Task: estimate the PBE+U result for Ba2EuSm4O9 [R3].
Answer: ΔE_f -3.49 eV per atom